Q: What does PBEsol + transition-state theory with r2SCAN vibrations give for CoSi in #198 (0.2 at.% excess Co) (remark: the same calculation in r2SCAN missed its lab check on diffusion in compounds; the vibrations' electronic state is unsure; a lower path may exist)?
A: The log10 of the net-transport (not tracer) diffusivity of Si in cm²/s at 100 °C is -32.6, the log10 of the net-transport (not tracer) diffusivity of Si in cm²/s at 300 °C is -21.9 and the log10 of the net-transport (not tracer) diffusivity of Si in cm²/s at 400 °C is -19.0.